PBEsol on HSE06 geometries run on θ-aluminum oxide in C2/m, no. 12, pair made of a missing Al atom and H at an interstitial site, charge 0, spin 1, on the Al site with 4 O at a mean 1.77 Å, about C1 symmetry, nucleus: Al with 4 O at 1.75 to 1.80 Å, 3.4 Å from the atom with the most spin (remark: the isotropic part lacks core polarization) finished: isotropic ²⁷Al hyperfine coupling a = -6.76 MHz, axial ²⁷Al hyperfine coupling b (A∥ = a + 2b) = -0.33 MHz